Calculated properties

Formula & Space group & Case & Method & Remark & Result & measured \\
\hline
GeSiN2O & P21 & -0.75% biaxial strain in the (010) plane & PBEsol & - & lattice parameter a 5.332 Å; cell length b 4.995 Å; c 5.348 Å; crystal density 3.779 g/cc; ⟨dNN⟩ 1.696 Å; minimum first-shell coordination distance d_min of Si 1.633 Å & - \\
AlBP2 & P3m1 & - & PBEsol & - & mean density of states in a window of roughly ±0.4 eV centred on EF 0.309 states/eV per atom & - \\
Sn2AuSb2 & C2/c & - & PBEsol & - & atomic volume 25 Å3/atom & - \\
Zn5Hg3S8 & P3m1 & - & PBE & - & lattice parameter a 3.978 Å; c 26.34 Å; crystal density 5.453 g/cc; ⟨dNN⟩ 2.395 Å & - \\
CSi9 & I-4 & - & LDA & - & harmonic average of the effective mass of holes over crystal directions 0.362 m_0 & - \\
GaBN2 & P3m1 & - & PBEsol & - & min. optical phonon freq. at Γ (imag. as negative) 259.3 cm⁻¹; relative permittivity εr (electronic contribution, averaged over directions) 5.460; n_avg (long-wavelength limit, mean over directions) 2.337; birefringence (ne − no) 0.085 & - \\
Ca2Pb3Ge3 & P-4m2 & - & PET-MAD-S 1.6 (machine-learned potential) & - & atomic volume 25 Å3/atom & - \\
NbAl2 & I4/mmm & - & PBEsol & - & crystal density 5.032 g/cc; ⟨dNN⟩ 2.736 Å; lattice parameter a 3.093 Å; c 10.13 Å; ⟨dNN⟩ (Nb site, 14-fold coordination) 2.954 Å & - \\
VBiMg2N4 & I-4m2 & - & SCAN & - & electronic DOS g(EF) 0.274 states/eV per atom; spin polarisation near the Fermi level 62.86 %; highest spin magnetic moment among all atomic sites 1.427 μ_B & - \\
cubic ZrN & - & - & PBE & - & bulk elastic modulus 250 GPa & bulk modulus 248 GPa \\
SnSi5 & I-4m2 & - & PBE0 & - & theoretical band gap 1.5 eV & - \\
PdNiSi2 & P2_1/m & - & PBE & - & mean density of states in a window of roughly ±0.2 eV centred on EF 0.353 states/eV per atom & - \\
CoMnZrSc & P4mm & - & PET-OMat-S (machine-learned potential) & without LO-TO splitting & highest-frequency Γ mode without LO–TO splitting 246 cm⁻¹ & - \\
Cd4MgSe2Te3 & I-4m2 & - & RPBE & - & atomic volume 35 Å3/atom & - \\
HfWO5 & Pmma & - & PBE & doubtful: it includes the strain energy of another functional's geometry & heat of formation -2.7 eV per atom & - \\
Zr2VRu3Si3 & Amm2 & - & rSCAN & doubtful: it includes the strain energy of another functional's geometry & heat of formation -0.8 eV per atom & - \\